DFT results

compound, symmetry, system, method, remark, result
monoclinic Ba₃P₄Zn₂, "C2/m, No. 12", "In_Zn center, 1/8 substitution", GGA-PBEsol, doubtful, total magnetization of the cell 0.362 μB; highest spin moment of any atom 0.016 μB
cubic F₆TiZn, "Fm3̄m, No. 225", "Zn_Ti⁰ center, calculated in a cell of 32 atoms", r²SCAN, doubtful: two programs disagree under PBEsol, total magnetization of the cell 2 μB; highest spin moment of any atom 0.271 μB
Br₆CdMn₂, -, "S_Br center in a sheet, 1/24 substitution", LDA, -, total magnetization of the cell 39 μB; highest spin moment of any atom 4.771 μB
rhombohedral F₆InLi₂Na, "R3, No. 146", "V_Li⁰ center (site 2 of 2), calculated in a cell of 40 atoms", r2SCAN+D3(BJ), -, total magnetization of the cell 1 μB; highest spin moment of any atom 0.091 μB
monoclinic Br₂Cl₅Cs₈Se, "C2/m, No. 12", closely spaced dopants, r²SCAN, -, total magnetization of the cell 2 μB; highest spin moment of any atom 0.884 μB; pairwise interaction energy ΔE_int (positive = repulsive) -0.042 eV
In4GaAl2As7, R3m, "neutral In vacancy (site 3 of 4), 42-atom cell", r2SCAN+D4, "doubtful: the moment doesn't fit the electron count, so bands are partly filled on this k-mesh", total magnetization of the cell 0.555 μB; highest spin moment of any atom 0.117 μB
tetragonal CrNbNi₁₄, "P4/mmm, No. 123", "Nb_Ni⁰ center (site 5 of 5), calculated in a cell of 32 atoms", GGA-PBEsol, doubtful, total magnetization of the cell 2.966 μB
cubic AgAl₂Co, "Fm3̄m, No. 225", "V_Ag⁰ center, calculated in a cell of 32 atoms", GGA-PBEsol, doubtful: two programs disagree under PBEsol, total magnetization of the cell 0.180 μB
MnNiF6, R-3, "neutral Mn-on-Ni antisite, 32-atom cell", r2SCAN+rVV10, -, total magnetization of the cell 23 μB; highest spin moment of any atom 3.952 μB
monoclinic Co₂MgO₈V₂, "C2/m, No. 12", "Ge_V center, 1/4 substitution", r²SCAN, -, total magnetization of the cell 13 μB; highest spin moment of any atom 2.816 μB
Cs2InCrBr6, Fm-3m, "neutral Br vacancy, 30-atom cell", LDA, not the ground state, total magnetization of the cell 10 μB; highest spin moment of any atom 4.040 μB
3R-AgInO₂, -, "Hg_In center, 1/7 substitution", LDA, doubtful, total magnetization of the cell 0.991 μB
Zr2MoB6, P6/mmm, "Ti substituting for Zr, 1 in 12", HSE, "doubtful: the cells may be in different spin or electronic states, so their differences needn't come from the stated change", total magnetization of the cell 4.407 μB
monoclinic CoO₆ReSr₂, "P2₁/c, No. 14", "N_O center (site 1 of 3), 1/24 substitution", r2SCAN+rVV10, not the ground state, total magnetization of the cell 9 μB; highest spin moment of any atom 2.596 μB
monoclinic Cd₃SeTe₂, "Cc, No. 9", "Sb_Se center, 1/6 substitution", r²SCAN, "doubtful: the moment doesn't fit the electron count, so bands are partly filled on this k-mesh", total magnetization of the cell 0.782 μB; highest spin moment of any atom 0.187 μB
antifluorite Li₂O, -, "Ni_Li center, 1/32 substitution", r2SCAN+rVV10, -, total magnetization of the cell 1 μB; highest spin moment of any atom 0.921 μB
Cu2HgO4, I41/amd, "neutral Hg vacancy, 28-atom cell", r²SCAN, -, total magnetization of the cell 2 μB; highest spin moment of any atom 0.342 μB
orthorhombic AgAlO₂, -, "Ni_Al center, 1/8 substitution", mBEEF, -, total magnetization of the cell 3 μB; highest spin moment of any atom 1.942 μB
SnBiSbTe4, -, "neutral Te-on-Sb antisite in a sheet, 28-atom cell", HISS, doubtful, total magnetization of the cell 1 μB; highest spin moment of any atom 0.342 μB
K2UF6, P-62m, "neutral H interstitial, 27-atom cell", OFR2, -, total magnetization of the cell 7 μB; highest spin moment of any atom 2.248 μB
Ba2Sc2O5, P4/mmm, "Sr substituting for Sc, 1 in 8", optB88-vdW, -, total magnetization of the cell 0.994 μB; highest spin moment of any atom 0.171 μB
2H-AlN, -, "Au_Al center, 1/36 substitution", r2SCAN+rVV10, -, total magnetization of the cell 2 μB; highest spin moment of any atom 0.495 μB
rhombohedral Gd₃InO₆, "R3̄, No. 148", "Tl_In center (site 2 of 2), 1/4 substitution", r²SCAN, -, total magnetization of the cell 84 μB; highest spin moment of any atom 6.912 μB
α-O₂Te, "P4₁2₁2, No. 92", "Ir_Te center, 12.5% Ir doping", GGA-PBEsol, -, total magnetization of the cell 1 μB; highest spin moment of any atom 0.466 μB